## AlB2-type BaGa2 (P6/mmm)
r²SCAN+SOC results
electronic density of states near the Fermi level (within about 0.4 eV): 0.520 states/eV per atom